Computed values

When NbSrNO2 (P4mm, #99) is calculated with GGA-PBEsol, the formation energy is -2.4 eV per atom.